Computed values

GaP (#216), PKA on the P sublattice, PKA coordinated by 4 Ga, 144-atom supercell, 0 K, recoil direction [1 0.08 0.09], 55° from the direction to a bonded neighbor, impact parameter 1.4 Å with the Ga atom 4.3 Å ahead, single trajectory, PKA energy 15.7 eV / r²SCAN molecular dynamics / time of maximum potential energy 75.6 fs / distance of the primary knock-on atom (PKA) from its initial position when the potential energy is highest 3.29 angstrom / closest approach between any two gallium atoms in the cell 2.51 angstrom / minimum Ga–P distance reached in the cell 1.86 angstrom / closest approach between any two phosphorus atoms in the cell 1.88 angstrom